Simulation summary

We ran derived from AMSET without the carriers' screening of phonons (r2SCAN's bands fitted to HSE06's, with spin-orbit coupling), and from the phonons' Boltzmann equation (r2SCAN) on ZnSnO₂ (C2/m) and found that its maximum p-type thermoelectric figure of merit at 900 K (κL scaled from 300 K) is 0.36. We ran derived from AMSET without the carriers' screening of phonons (r2SCAN's bands fitted to HSE06's, with spin-orbit coupling), and from the phonons' Boltzmann equation (r2SCAN) on Ag2InGaTe2Se2 (P1) and found that its maximum p-type thermoelectric figure of merit at 900 K (κL scaled from 300 K) is 1.66. We ran derived from AMSET without the carriers' screening of phonons (r2SCAN's bands fitted to HSE06's, with spin-orbit coupling), and from the phonons' Boltzmann equation (r2SCAN) on ZrAuAl (F4̄3m) (temperature: 300) and found that its maximum p-type thermoelectric figure of merit at 900 K (κL scaled from 300 K) is 0.67. We ran derived from AMSET without the carriers' screening of phonons (r2SCAN's bands fitted to HSE06's, with spin-orbit coupling), and from the phonons' Boltzmann equation (r2SCAN) on La₃Au₃Bi₂Sb₂ (I2₁3) (temperature: 300) and found that its maximum p-type thermoelectric figure of merit at 900 K (κL scaled from 300 K) is 2.27. We ran derived from AMSET without the carriers' screening of phonons (r2SCAN's bands fitted to HSE06's, with spin-orbit coupling), and from the phonons' Boltzmann equation (r2SCAN+rVV10) on Si₂TeS (P2₁) (temperature: 300) and found that its maximum p-type thermoelectric figure of merit at 900 K (κL scaled from 300 K) is 0.63. When YGeSbTe4 (Pnma) (temperature: 300) is calculated with derived from AMSET without the carriers' screening of phonons (r2SCAN's bands fitted to HSE06's, with spin-orbit coupling), and from the phonons' Boltzmann equation (r2SCAN+rVV10), the maximum p-type thermoelectric figure of merit at 900 K (κL scaled from 300 K) is 1.26. We ran derived from AMSET without the carriers' screening of phonons (r2SCAN's bands fitted to HSE06's, with spin-orbit coupling), and from the phonons' Boltzmann equation (r2SCAN) on Cu₂MgGeTe₄ (I4̄2m) (temperature: 300) and found that its maximum p-type thermoelectric figure of merit at 900 K (κL scaled from 300 K) is 1.32. We ran derived from AMSET without the carriers' screening of phonons (r2SCAN's bands fitted to HSE06's, with spin-orbit coupling), and from the phonons' Boltzmann equation (r2SCAN) on MgCdZn₂Sb₄ (P2₁) (temperature: 900, bands: hse06, carriers: holes, doping: 19) and found that its maximum p-type thermoelectric figure of merit at 900 K (κL scaled from 300 K) is 1.96.